Q: What does HSE06 ΔSCF on r2SCAN geometries give for scandium incorporated on the titanium sublattice in rutile (TiO$_{2}$) (charge -1, atom: O with 2 Ti at 1.90 to 1.91 Å and 1 Sc at 2.07 Å, 2.1 Å from the defect) (remark: such values missed their lab check)?
A: The O 1s core-level shift (CLS) referenced to the ideal bulk crystal is -0.16 eV.